Simulation summary

| formula | space group | system | functional | remark | result | experiment |
|---|---|---|---|---|---|---|
| gallium monosulfide | - | two-dimensional crystal | DFT-PBE | - | lowest optical phonon at the zone centre (negative if imaginary) 68.35 cm⁻¹ | - |
| HfS2 | Pa-3 | - | optB88-vdW | - | lowest optical phonon at the zone centre (negative if imaginary) -91.01 cm⁻¹ | - |
| tetragonal titanium(IV) oxide | P42/mnm | on the lattice of SnO2 | rigid-ion Morse (force field) | - | lowest optical phonon at the zone centre (negative if imaginary) 158.0 cm⁻¹ | - |
| AuScSe2 | P3m1 | +1.2% biaxial strain in the (11-20) plane | PET-OMAD-S (machine-learned potential) | - | lowest optical phonon at the zone centre (negative if imaginary) 61.56 cm⁻¹ | - |
| rhombohedral potassium metaniobate | R3m | +1% uniaxial strain along [0001] | DFT-PBE | - | lowest optical phonon at the zone centre (negative if imaginary) 168.7 cm⁻¹; mean electronic relative permittivity 5.048 | unstrained KNbO3 (Amm2): electronic permittivity 4.5 (single crystal, at 1060 nm, square of refractive index at 1.06 um) |
| niccolite (nickel monoarsenide) | - | -1% biaxial strain in the (10-10) plane | DFT-PBEsol | - | lowest optical phonon at the zone centre (negative if imaginary) 109.8 cm⁻¹ | - |
| orthorhombic ordered Cd0.4Hg0.4Zn0.2Se | Imm2 | - | DFT (LDA) | - | lowest optical phonon at the zone centre (negative if imaginary) 10.35 cm⁻¹ | - |
| monoclinic Sc2YLaO6 | Pm | - | SevenNet-l3i5 (machine-learned potential) | - | lowest optical phonon at the zone centre (negative if imaginary) -115.1 cm⁻¹ | - |
| cubic Ta3HfC4 | Pm-3m | at 2.5 GPa | DFT-PBE | - | lowest optical phonon at the zone centre (negative if imaginary) 149.4 cm⁻¹ | - |
| C15 Al2Sc | Fd-3m | - | DFT-PBE | - | lowest optical phonon at the zone centre (negative if imaginary) 158.4 cm⁻¹ | - |
| orthorhombic W2MoSe9 | Cmmm | - | PET-MAD-S 1.6 (machine-learned potential) | - | lowest optical phonon at the zone centre (negative if imaginary) -76.57 cm⁻¹ | - |
| Zr4MoN5 | R-3m | - | MACE-MPA-0 (machine-learned potential) | - | lowest optical phonon at the zone centre (negative if imaginary) 40.51 cm⁻¹ | - |
| GeSnS4 | - | sheet, on the lattice of GeSnSe4 | DFT-PBEsol | - | lowest optical phonon at the zone centre (negative if imaginary) 85.41 cm⁻¹ | - |
| cubic Sn3Ag | Pm-3m | - | DFT-PBE | - | lowest optical phonon at the zone centre (negative if imaginary) 27.38 cm⁻¹ | - |
| orthorhombic ordered Sn0.25Ge0.5Si0.25O2 | Cmmm | -1.5% uniaxial strain along [100] | DFT-PBEsol | - | lowest optical phonon at the zone centre (negative if imaginary) 144.6 cm⁻¹; mean electronic relative permittivity 4.216; long-wavelength refractive index (mean over directions) 2.053 | - |
| hexagonal diamond Si | P63/mmc | -1.5% biaxial strain in the (0001) plane | DFT-PBEsol | - | lowest optical phonon at the zone centre (negative if imaginary) 92.92 cm⁻¹ | - |
| Ga2Al2SiO8 | C2/m | - | DFT-PBEsol | - | lowest optical phonon at the zone centre (negative if imaginary) 156.5 cm⁻¹; mean electronic relative permittivity 3.421; long-wavelength refractive index (mean over directions) 1.850 | - |
| cubic LaCd4Sr | F-43m | - | PET-MAD-S 1.6 (machine-learned potential) | - | lowest optical phonon at the zone centre (negative if imaginary) 71.18 cm⁻¹ | - |
| cubic CrKCsF6 | F-43m | - | CHGNet 0.3.0 (machine-learned potential) | - | lowest optical phonon at the zone centre (negative if imaginary) -25.13 cm⁻¹ | - |
| rhombohedral bismuth trisulfide | R-3m | +0.75% biaxial strain in the (0001) plane | rev-vdW-DF2 | - | lowest optical phonon at the zone centre (negative if imaginary) 41.15 cm⁻¹ | - |
| rhombohedral Zn5Mg2O7 | R3m | - | MACE-MPA-0 (machine-learned potential) | - | lowest optical phonon at the zone centre (negative if imaginary) 45.80 cm⁻¹ | - |
| tetragonal silicon(IV) sulfide | - | +1.6% biaxial strain in the (001) plane | revPBE+D3(BJ) | doubtful: it relaxed to a cell whose proportions differ from the given one's by over 8% | lowest optical phonon at the zone centre (negative if imaginary) 141.0 cm⁻¹ | - |
| monoclinic Ni2CoNdB4 | Pm | - | SevenNet-l3i5 (machine-learned potential) | - | lowest optical phonon at the zone centre (negative if imaginary) 111.8 cm⁻¹ | - |
| MgGe3O7 | C2 | - | MACE-MPA-0+D3(BJ) (machine-learned potential) | - | lowest optical phonon at the zone centre (negative if imaginary) -122.8 cm⁻¹ | - |
| W2AgNi | Pmmm | - | EAM (force field) | - | lowest optical phonon at the zone centre (negative if imaginary) -41.77 cm⁻¹ | - |
| hexagonal MoSeTe | P-6m2 | - | PBE+D3(BJ) | - | lowest optical phonon at the zone centre (negative if imaginary) 31.63 cm⁻¹ | - |
| Hg2SeS | P-4m2 | -1.2% biaxial strain in the (100) plane | Stillinger-Weber (force field) | - | lowest optical phonon at the zone centre (negative if imaginary) 68.89 cm⁻¹ | - |
| trigonal Al2Ni | P-3m1 | +1.5% biaxial strain in the (0001) plane | DFT-PBEsol | - | lowest optical phonon at the zone centre (negative if imaginary) 169.9 cm⁻¹ | - |
| trigonal ordered Ge0.25Si0.75 | P3m1 | - | Tersoff (force field) | - | lowest optical phonon at the zone centre (negative if imaginary) 144.3 cm⁻¹ | - |
| tetragonal barium indium tantalate | P4/mmm | - | DFT-PBEsol | - | lowest optical phonon at the zone centre (negative if imaginary) -117.5 cm⁻¹ | - |
| rhombohedral NbSiC2 | R3m | - | MACE-MPA-0 (machine-learned potential) | - | lowest optical phonon at the zone centre (negative if imaginary) 142.3 cm⁻¹ | - |
| trigonal ordered Hg0.5Zn0.5S | P3m1 | -0.8% uniaxial strain along [0001] | PET-MAD-S 1.6 (machine-learned potential) | - | lowest optical phonon at the zone centre (negative if imaginary) 38.08 cm⁻¹ | - |